First-principles data

1. ZrSn7O16 in P1, no. 1: DFT (r2SCAN) mean distance from Sn to its 7 nearest neighbours 2.143 Å
2. SnPbCl2I2 in P-1: r²SCAN+rVV10 mean distance from Sn to its 7 nearest neighbours 3.172 Å